First-principles data

According to harmonic transition-state theory on r2SCAN+rVV10//rev-vdW-DF2, the reaction Al(N(CH3)2)(dmap)* → Al(dmap)* + N(CH3)2* on Al/Cu-terminated η2-CuAl(001) (axes b < c < a) (dmap: 1-dimethylamino-2-propoxide) (remark: the same calculation in rev-vdW-DF2 missed its lab check on barriers) has a log10 of the forward rate constant in s⁻¹ at 200 °C of -0.2, a log10 of the forward rate constant in s⁻¹ at 300 °C of 2.3, a log10 of the forward rate constant in s⁻¹ at 400 °C of 4.0 and a log10 of the reverse rate coefficient in s⁻¹ per surface site at 300 °C, for unit coverages of the reacting species of 5.8.
According to RPBE, the Σ27 (115)[1-10] symmetric tilt grain boundary in bcc Ta (remark: the same calculation in r2SCAN missed its lab check; may depend on the cell's size) has an excess energy of the grain boundary per unit area of 1.379 J/m^2.
At the HISS level, an O vacancy with added 2 F near the interface of Al2O3 on Ga-terminated GaAs(001) (0.1 Å into the amorphous Al2O3 from interface 1, the upper cation-terminated (001) face of GaAs against Al2O3) (remark: one site in one model; shallow levels aren't counted) shows a charge state stable throughout the band gap of GaAs of 0.00 e.
According to binary-encounter-Bethe (BEB) theory on Hartree-Fock orbitals with an ωB97M-V threshold, gaseous MnCp(C2H4)(CO)2 (name: dicarbonyl(cyclopentadienyl)(ethylene)manganese) (remark: not checked against measurements) has an electron-impact TICS at 8 eV of 0.0597 Å², an electron-impact TICS at 10 eV of 0.491 Å², an electron-impact TICS at 12 eV of 1.47 Å², an electron-impact TICS at 15 eV of 3.15 Å², an electron-impact TICS at 20 eV of 7.27 Å² and an electron-impact TICS at 30 eV of 14.7 Å².
At the HSE06 on r2SCAN geometries level, C-doped cubic BN (F-43m) with 3.12% of the N sites substituted (2.7×10²¹ cm⁻³) (neutral impurities periodically arranged on sites of -43m symmetry, undoped crystal's r2SCAN cell dimensions, no spin-orbit interaction) (remark: this method missed its lab check; another form is close in energy, and other methods may prefer it) shows an optical effective mass m*_opt (undoped host, rigid bands, same hole concentration) of 0.706 m₀ and a bare plasma energy for the same number of holes in the rigid bands of the undoped host of 2.28 eV.
According to PBEsol on r2SCAN+rVV10 geometries, an antipolar o-Hf0.5Zr0.5O2 (211) film (Pbca, freestanding, 5 cation layers thick) (indexing basis (a, b, c) = (10.0, 5.2, 5.1) Å, interleaved Hf and Zr planes, ε_∥ = +1.5% (biaxial), both faces bare) (remark: not checked against measurements) has an energy of the equally strained parent crystal relative to the unstrained bulk monoclinic (P21/c) phase of 61.3 meV per cation.
According to r2SCAN, an extra Zr atom in amorphous Ta75Si25 (relaxed from the largest voids, mean over sites) (remark: a learned potential made the glass) has a net Bader charge on Zr in the relaxed resting position of 1.09 e, a V_Bader(Zr) at the energy minimum of 14.5 Å³, a local magnetic moment of Zr in the relaxed position of 0 Bohr magnetons and a nearest-neighbor distance of Zr in the relaxed structure of 2.63 angstrom.
According to r2SCAN+rVV10//rev-vdW-DF2, HCOOH(ads) → HCOO(ads) + H(ads) on Ru(0001) at a C2H5 precoverage of 4.9 nm⁻² (supercell area of 1.02 nm²) (remark: the same calculation in rev-vdW-DF2 missed its lab check on clean surfaces' barriers; the layer has a lower arrangement that the search missed; the search may have missed a lower arrangement of the layer) has an energy barrier for the surface reaction from the adsorbed initial state of 0.25 eV, a reverse activation barrier from the separately adsorbed products of 1.73 eV and a ΔE_TS relative to the clean surface (gas-phase reference for both) of 0.07 eV.